First-principles data

Mo₄As₇P (P3m1, #156) by LDA (remark: doubtful: it includes the strain energy of another functional's geometry) => excess enthalpy over a mechanical mixture of P6̄m2 MoAs₂ and P6̄m2 MoP₂ 6.602 meV atom⁻¹